Simulation summary

PBEsol predicts that barium metatantalate (P4/mmm, tetragonal) has a Hill shear modulus of 97.27 GPa, a Young's modulus (Voigt–Reuss–Hill average) of 252.8 GPa, an elastic tensor component C11 of 442.2 GPa, an elastic tensor component C12 of 73.78 GPa and an elastic tensor component C13 of 116.6 GPa.
HSE06 predicts that silicon carbide (P3m1, trigonal) (biaxially strained by +3% in the (11-20) plane) has a cell parameter a of 3.137 angstrom, a unit-cell edge length c of 12.95 angstrom, a ρ_calc of 3.076 g/cm^3, a mean nearest-neighbour (NN) spacing of 1.900 angstrom, a shortest C nearest-neighbour distance of 1.899 angstrom and a longest C bond length in the first coordination shell of 1.941 angstrom. When unstrained SiC (2H wurtzite, P63mc) is measured, the density is 3.2 g/cm³ (single crystal, X-ray density, X-ray diffraction).
r2SCAN gives CaInAlCl6 (P312) an atomic volume of 29 Å3/atom.
PBEsol gives Y2TeSe (R3m, rhombohedral) (under uniaxial strain of +1.5% in the [11-20] direction, other dimensions fixed) a theoretical bandgap energy of 0.0 eV.